Simulation summary

1. monoclinic chromium diarsenide (CrAs$_2$) in C2/m, #12, +1.5% [001] uniaxial strain: DFT (PBEsol) (remark: without LO-TO splitting) maximum zone-center phonon frequency (no LO-TO splitting) 360 cm⁻¹
2. orthorhombic NbAuLi in Cmme, #67, with the lattice vectors of NbAuAg: DFT (PBEsol) (remark: without LO-TO splitting) maximum zone-center phonon frequency (no LO-TO splitting) 330 cm⁻¹
3. Ba3SrNb2O9 in P-3m1, -4.5% biaxial strain in the (10-10) plane, other dimensions held: DFT (PBEsol) (remark: without LO-TO splitting) maximum zone-center phonon frequency (no LO-TO splitting) 891 cm⁻¹
4. monoclinic ordered Sn$_{0.2}$Si$_{0.4}$Ge$_{0.4}$ in Cm, #8, at 1 GPa: DFT (PBEsol) (remark: without LO-TO splitting) maximum zone-center phonon frequency (no LO-TO splitting) 401 cm⁻¹